Calculated properties

Mn2AlB2 MAB phase by PET-OMat-S (machine-learned potential) (remark: without LO-TO splitting) → highest zone-center phonon 898 cm⁻¹
Ba2LaZrO6 (C2/m), -2.4% uniaxial strain along [010], other dimensions held by PBEsol (remark: without LO-TO splitting) → highest zone-center phonon 691 cm⁻¹
intermetallic Ca6MgCd3Ga2 (I4mm) by r²SCAN (remark: without LO-TO splitting) → highest zone-center phonon 212 cm⁻¹
intermetallic BaAuSn (P-6m2) by PBEsol (remark: doubtful: it relaxed to a cell whose proportions differ from the given one's by over 8%; without LO-TO splitting) → highest zone-center phonon 136 cm⁻¹
intermetallic Y2Ru2Ga (Immm) by PBEsol (remark: without LO-TO splitting) → highest zone-center phonon 224 cm⁻¹
Hf2SiN4 (P-3m1) by SevenNet-0 (machine-learned potential) (remark: without LO-TO splitting) → highest zone-center phonon 1083 cm⁻¹
CuAgCoBr4 (I-4), +3% uniaxial strain along [110] by SOGGA (remark: without LO-TO splitting) → highest zone-center phonon 245 cm⁻¹
Ru4NiPt3P4 (ruthenium nickel platinum phosphide) (P-43m) by r²SCAN (remark: without LO-TO splitting) → highest zone-center phonon 430 cm⁻¹
CaCu2P2 (calcium copper phosphide) (I4/mmm) by PET-OMat-S (machine-learned potential) (remark: without LO-TO splitting) → highest zone-center phonon 381 cm⁻¹
BaAlCuAs2 (barium aluminum copper arsenide) (I-4m2) by PBEsol (remark: without LO-TO splitting) → highest zone-center phonon 341 cm⁻¹
Cu2As (copper arsenide) (P4/nmm) by MACE-MPA-0 (machine-learned potential) (remark: without LO-TO splitting) → highest zone-center phonon 196 cm⁻¹
NiAs-type TiSe (P63/mmc), +1% biaxial strain in the (11-20) plane by PET-MAD-S 1.6 (machine-learned potential) (remark: without LO-TO splitting) → highest zone-center phonon 285 cm⁻¹
La4Sc4SeS (C2/m), at the lattice parameters of La4Al4SeS by SevenNet-l3i5 (machine-learned potential) (remark: without LO-TO splitting) → highest zone-center phonon 333 cm⁻¹
intermetallic Fe2Ni3Pt (P4/mmm) by r²SCAN (remark: without LO-TO splitting) → highest zone-center phonon 286 cm⁻¹
MgCdZnO3 (magnesium cadmium zinc oxide) (P-3m1), uniaxial [0001] strain of -2% by r²SCAN+D4 (remark: without LO-TO splitting) → highest zone-center phonon 621 cm⁻¹
intermetallic AgPt (P4/nmm) by vdW-DF-cx (remark: without LO-TO splitting) → highest zone-center phonon 189 cm⁻¹
In2PBi (P3m1) by PBEsol (remark: without LO-TO splitting) → highest zone-center phonon 303 cm⁻¹
2H-WTe2 (P63/mmc), (0001) in-plane biaxial strain of +2.4% by LDA (remark: without LO-TO splitting) → highest zone-center phonon 243 cm⁻¹
Ca4Au4Bi3As (calcium gold bismuth arsenide) (Imm2) by r²SCAN (remark: without LO-TO splitting) → highest zone-center phonon 205 cm⁻¹
LuCoC2 (lutetium cobalt carbide) (Amm2), +1.5% shear, axes [001] and [010] by HSE12 (remark: doubtful: the differences between the cells may be largely numerical noise or rounding; without LO-TO splitting) → highest zone-center phonon 1397 cm⁻¹
Si2Ge3C (Imm2), (001) in-plane biaxial strain of -0.5% by MACE-MPA-0 (machine-learned potential) (remark: without LO-TO splitting) → highest zone-center phonon 488 cm⁻¹
Rb2K2SeS (Pmn21), +1% biaxial (010) strain at constant perpendicular cell length by r²SCAN (remark: without LO-TO splitting) → highest zone-center phonon 183 cm⁻¹
PdPtSn4 (P4/mmm) by HSE06 (remark: without LO-TO splitting) → highest zone-center phonon 171 cm⁻¹
ordered In0.75Ga0.25 (Pm-3m) by r²SCAN (remark: without LO-TO splitting) → highest zone-center phonon 114 cm⁻¹